Computed values

r2SCAN+rVV10 gives LaNaCl4 in P3 (ISPIN = 1) a formation energy of -2.62 eV/atom.